Calculated properties

| Formula | Case | Method | Size of the largest atomic moment that opposes the main one (in its PAW sphere) [μB] | Size of the largest atomic moment (in its PAW sphere) [μB] |
|---|---|---|---|---|
| one Kr atom on free-standing graphene with a six-atom hole (one ring) | saddle-point configuration for penetration | RPBE-D3(0) on r2SCAN+rVV10 geometries | 0.53 | 0.53 |
| one He atom on free-standing graphene with a six-atom hole (one ring) | saddle-point configuration for penetration | rev-vdW-DF2 on r2SCAN+rVV10 geometries | 0.52 | 0.52 |